First-principles data

Q: What does r²SCAN give for Nb₃O (R3̄c, no. 167)?
A: The net magnetic moment μ is 0.00 Bohr magnetons per atom.